compound & system & theory & remark & result \\
\hline
porous organosilica glass (SiCOH) with Me/Si = 2/3 (simulation cell: Si$_{27}$C$_{18}$O$_{45}$H$_{54}$) & one CH4 molecule, at one cell's lowest site, centred 2.9 Å from the nearest atom of the undisturbed glass, closest contacts H to H 2.53 Å and H to H 2.57 Å, at rest & r2SCAN+rVV10 & the glass is a bond-switching model & net Bader charge on the molecule 0.00 e; max. bond length (molecule) 1.093 Å; largest single-atom displacement of the glass network 0.12 Å; energy cost of deforming the glass 0.00 eV \\
densified glassy SiO$_{2}$ & one NH3 molecule, single-cell bottleneck in a ring containing 11 silicon and 11 oxygen atoms, center-to-nearest-atom distance 2.13 Å in the pristine glass, closest approach 1.93 Å between H and O, evaluated at the transition state & r2SCAN+rVV10 & the glass is a bond-switching model; a lower path may be missing & net Bader charge on the molecule 0.03 e; max. bond length (molecule) 1.017 Å; largest single-atom displacement of the glass network 0.63 Å; energy cost of deforming the glass 0.63 eV \\
amorphous phase of Si$_{4}$O$_{5}$N$_{2}$ & one CH4 molecule, at the transition state in one cell's bottleneck window, ringed by 6 silicon, 3 nitrogen and 3 oxygen atoms, centered 1.97 Å from the nearest atom of the unperturbed matrix, closest approach 1.89 Å between hydrogen and oxygen & r2SCAN+rVV10 & a learned potential made the glass & net Bader charge on the molecule -0.02 e; max. bond length (molecule) 1.093 Å; largest single-atom displacement of the glass network 0.73 Å; energy cost of deforming the glass 0.87 eV \\
methyl-terminated OSG (SiCOH) with Me/Si ≈ 0.33 (Si$_{30}$C$_{10}$O$_{55}$H$_{30}$ cell) & one HF molecule, most favorable site in one cell, center to nearest glass atom 2.27 Å before insertion, shortest contact after insertion 1.67 Å for H–O, no thermal motion & r2SCAN+rVV10 & the glass is a bond-switching model & net Bader charge on the molecule -0.04 e; bond distance within the molecule 0.956 Å; largest single-atom displacement of the glass network 0.23 Å; energy cost of deforming the glass 0.06 eV \\
amorphous carbon-doped silicon oxide (SiCOH) with a methyl/Si molar ratio of unity (represented by Si$_{22}$C$_{22}$O$_{33}$H$_{66}$) & one H2 molecule, saddle point at one cell's diffusion bottleneck, centred 1.74 Å from the closest atom of the pristine glass, with a shortest contact of 2.20 Å (H–H) & r2SCAN+rVV10 & the glass is a bond-switching model & net Bader charge on the molecule 0.00 e; bond distance within the molecule 0.743 Å; largest single-atom displacement of the glass network 1.01 Å; energy cost of deforming the glass 0.06 eV \\
hydrogenated amorphous silicon carbonitride (a-SiCN:H, 39 at.% H, Si$_{36}$N$_{22}$C$_{28}$H$_{54}$ cell) & one CH4 molecule, static geometry at the minimum-energy site of one simulation cell, centre 2.88 Å from the closest atom of the guest-free glass, closest contact H···H = 2.37 Å & r2SCAN+rVV10 & the glass is a bond-switching model & net Bader charge on the molecule -0.02 e; max. bond length (molecule) 1.095 Å; largest single-atom displacement of the glass network 0.05 Å; energy cost of deforming the glass 0.00 eV \\
amorphous SiOCN with 11% H (modelled as Si40O40N18C10H14) & one CO molecule, at one cell's bottleneck, in a ring of 9 Si, 3 C, 3 N and 3 O atoms, centred 2.23 Å from the nearest atom of the undisturbed glass, closest contact O to H 2.38 Å, at the transition state & r2SCAN+rVV10 & the glass is a bond-switching model; for the intact gas, which may also react with the glass; the barrier is only a lower bound for its path & net Bader charge on the molecule -0.03 e; bond distance within the molecule 1.136 Å; largest single-atom displacement of the glass network 0.20 Å; energy cost of deforming the glass 0.20 eV \\
hydrogenated amorphous silicon carbonitride (a-SiCN:H, 21 at.% H, Si$_{46}$N$_{32}$C$_{26}$H$_{28}$ cell) & one Cl2 molecule, most favorable site in one cell, center to nearest glass atom 2.6 Å before insertion, shortest contact after insertion 2.38 Å for Cl–H, no thermal motion & r2SCAN+rVV10 & the glass is a bond-switching model; for the intact gas, which may also react with the glass & net Bader charge on the molecule -0.14 e; bond distance within the molecule 2.052 Å; largest single-atom displacement of the glass network 0.12 Å; energy cost of deforming the glass 0.07 eV \\
hydrogenated amorphous silicon carbide (SiC:H) with 42% H (modelled as Si40C44H60) & one NH3 molecule, at one cell's bottleneck, centred 1.47 Å from the nearest atom of the undisturbed glass, closest contact H to H 1.58 Å, at the transition state & r2SCAN+rVV10 & the glass is a bond-switching model; a lower path may be missing & net Bader charge on the molecule 0.00 e; max. bond length (molecule) 1.021 Å; largest single-atom displacement of the glass network 0.82 Å; energy cost of deforming the glass 1.08 eV \\
borophosphosilicate glass with three B and two P to 14 Si (modelled as Si28B6P4O75) & one HF molecule, at one cell's bottleneck, centred 2.22 Å from the nearest atom of the undisturbed glass, closest contact H to O 2.35 Å, at the transition state & r2SCAN+rVV10 & the glass is a bond-switching model; for the intact gas, which may also react with the glass & net Bader charge on the molecule -0.02 e; bond distance within the molecule 0.935 Å; largest single-atom displacement of the glass network 0.65 Å; energy cost of deforming the glass 0.13 eV \\